First-principles data

1. orthorhombic Mg3ZnO4 [Pmmm, orthorhombic], at 12 GPa: DFT-r2SCAN longest distance from Mg to its first shell of neighbours 2.069 Å, change in volume -5.831 %
2. orthorhombic Mg2CdHgS2Se2 [Pmm2, orthorhombic], +1.5% biaxial strain in the (010) plane: DFT-r2SCAN longest distance from Mg to its first shell of neighbours 2.574 Å, strain normal to the (010) plane -1.387 %
3. monoclinic Mg5S3Se2 [Cm, monoclinic], -2.4% biaxial strain in the (001) plane: DFT-r2SCAN longest distance from Mg to its first shell of neighbours 2.558 Å, strain normal to the (001) plane 2.801 %
4. orthorhombic MgZn3Se3Te [Amm2, orthorhombic], +3% biaxial strain in the (001) plane: DFT-r2SCAN longest distance from Mg to its first shell of neighbours 2.622 Å, strain normal to the (001) plane -3.731 %